Calculated properties

formula, symmetry, theory, result
tetragonal Rb4Ni3F10, "I4/mmm, tetragonal", r2SCAN+U, volumetric mass density 4.70 g/cm³; energy relative to the most stable decomposition products -1 meV atom⁻¹
rhombohedral CsSbF6, "R-3, rhombohedral", optB86b-vdW, volumetric mass density 4.26 g/cm³; energy relative to the most stable decomposition products -95 meV atom⁻¹
MgCd2ZnSe4, I-4, r2SCAN+rVV10, volumetric mass density 5.00 g/cm³; energy relative to the most stable decomposition products 12 meV atom⁻¹; cohesion energy 3.05 eV/atom
tetragonal DyCuOSe, "P4/nmm, tetragonal", r²SCAN, volumetric mass density 8.20 g/cm³; energy relative to the most stable decomposition products 10 meV atom⁻¹
orthorhombic Rb3Cd7, "Cmmm, orthorhombic", r²SCAN, volumetric mass density 5.01 g/cm³; energy relative to the most stable decomposition products 32 meV atom⁻¹; cohesion energy 1.03 eV/atom; N(E_F) 0.63 per eV per atom
triclinic CaCu2V2O8, "P-1, triclinic", r2SCAN+U, volumetric mass density 3.98 g/cm³; energy relative to the most stable decomposition products 32 meV atom⁻¹
orthorhombic BaCdGeTe4, "Ama2, orthorhombic", r2SCAN+rVV10, volumetric mass density 5.41 g/cm³; energy relative to the most stable decomposition products 19 meV atom⁻¹; cohesion energy 3.31 eV/atom
rhombohedral MgMnSe2, "R-3m, rhombohedral", r²SCAN, volumetric mass density 4.83 g/cm³; energy relative to the most stable decomposition products 37 meV atom⁻¹; cohesion energy 3.67 eV/atom